DFT results

Calculations on the reaction Hf-O + NH3 → Hf-NH2 + H-O of one molecule with one Hf-O bond in amorphous HfAl2O5 (at one 1.95 Å bond picked for a low transition state, with the attacked Hf bonded to 6 O, and the leaving O to 1 Al and 1 Hf at an angle of 161° to the bond, with the molecule beside it, before it reacts) with r2SCAN+rVV10 (remark: a learned potential made the glass; other bonds change too) yield a net Bader charge of the hafnium atom under attack of 2.59 e, a net Bader charge on the departing O of -1.42 e, a Bader charge of the molecule-derived N of -1.56 e and a Bader effective charge of the H atom that undergoes transfer of 0.54 e.
With r2SCAN+rVV10, we obtain for the reaction Hf-O + NH3 → Hf-NH2 + H-O of one molecule with one Hf-O bond in amorphous La2Hf2O7 network (at one 2.03 Å bond picked for a low transition state, with the attacked Hf bonded to 6 O, and the leaving O to 1 Hf and 3 La at angles of 87°, 95° and 96° to the bond, before the molecule comes) (remark: a learned potential made the glass) a net Bader charge of the hafnium atom under attack of 2.57 e and a net Bader charge on the departing O of -1.36 e.